Computed values

At the PBE0 level, Cd2HgSSeTe [C2] (remark: doubtful: it includes the strain energy of another functional's geometry) shows a mixing enthalpy with respect to Imm2 Cd3SSeTe and Imm2 Hg3SSeTe of -7.196 meV per atom.
According to PBE0, CdHg2SSeTe [No. 44] (remark: doubtful: it includes the strain energy of another functional's geometry) has a mixing enthalpy with respect to Imm2 Cd3SSeTe and Imm2 Hg3SSeTe of -9.853 meV per atom.